Simulation summary

When Cd3Mg3SSe5 (P3m1, trigonal) is calculated with M06-SX, the theoretical minimum direct energy gap is 2.313 eV and the harmonic mean of the directional hole effective masses is 0.471 mₑ.
We ran DFT-LDA on Au5Ni4 (C2/m, monoclinic) (spin polarization neglected) (remark: doubtful) and found that its mean density of states in a window of roughly ±0.4 eV centred on EF is 1.635 states/eV per atom.
When ZrMoN2 (P4/mmm, tetragonal) is calculated with GGA-PBEsol (remark: doubtful), the mean Fermi velocity ⟨vF⟩ is 5.038 10⁵ m/s.
We ran r²SCAN on HfNi4Zn2Ge (P4/mmm, tetragonal) and found that its cell volume per atom is 12.8 Å3/atom.
When Li2HPS4 (P1) is calculated with GAM, the theoretical bandgap is 2.75 eV.
We ran G0W0+BSE on C8H10N2 (P21/c, monoclinic) (under 8 GPa pressure) and found that its binding energy of the first direct exciton is 1.405 eV, its lowest dipole-allowed exciton energy is 6.648 eV and its refractive index at 589 nm including excitonic effects is 1.781.
We ran r²SCAN on CuPt-ordered In0.5Ga0.5Sb and found that its formation energy per atom is -0.21 eV atom⁻¹.
We ran MACE-MPA-0 (machine-learned potential) on KLaZr2O6 (P4/mmm) and found that its elastic constant C44 is 61.68 GPa, its Poisson's ratio (Hill) is 0.292, its longitudinal wave velocity of the polycrystalline aggregate is 7.196 km/s, its polycrystalline shear wave velocity is 3.902 km/s and its Debye temperature ΘD from the average sound velocity is 531.0 K.
When ordered Fe3Al0.75Ga0.25 (Imm2, orthorhombic) (spin polarization neglected) is calculated with HLE17, the mean density of states in a window of roughly ±0.4 eV centred on EF is 2.061 states/eV per atom.
When Rh8Au (I4/mmm, tetragonal) is calculated with SevenNet-l3i5 (machine-learned potential), the lowest zone-centre optic mode frequency (negative when imaginary) is 87.73 1/cm.
When TaCo (P4/nmm, tetragonal) is calculated with BLYP, the total magnetic moment per atom is 0.24 μB/atom.
We ran r²SCAN on ZrGa2-type TiAl2 and found that its first-shell Ti bond distance (max.) is 2.988 Å.